{"formula": "ScCrO4", "sg": "I41/amd", "case": "started as Fddd", "xc": "DFT (PBEsol)", "ΔE_f [eV/atom]": -2.57}
{"formula": "carbon diselenide", "sg": "Pbcn", "case": "at 6 GPa", "xc": "r2SCAN+D4", "cell volume per atom [A^3/atom]": 21.3}
{"formula": "P2S2Te", "sg": "I4/mmm", "xc": "r2SCAN+rVV10", "electronic density of states near the Fermi level (within about 0.2 eV) [states/eV per atom]": 0.399}
{"formula": "KScSiSe2S2", "sg": "P21", "case": "on the lattice of KYSiSe2S2", "xc": "DFT (r2SCAN)", "reciprocal of the direction-averaged inverse hole effective mass [m₀]": 1.541}